According to r2SCAN, monoclinic ZrIr3Si2 [C2/m] has a real part of the dielectric function at 633 nm of 8.9 and an Im(ε) at 633 nm of 19.

According to r2SCAN, Heusler ScCu2Al has an incompressibility of 119 GPa.

According to r2SCAN, SrLa2MgRh [P4/mmm] has a partial DOS of Sr 4d states at EF per eV and Sr atom of 0.57, a partial DOS of La 5d states at EF per eV and La atom of 0.73, a partial DOS of La 4f states at EF per eV and La atom of 0.060 and a partial DOS of Rh 4d states at EF per eV and Rh atom of 0.15.

At the r2SCAN level, Ta2Nb3 [C2/m] shows a mean atoms-in-molecules (AIM) charge on Ta of -0.11 e and a mean atoms-in-molecules (AIM) charge on Nb of 0.07 e.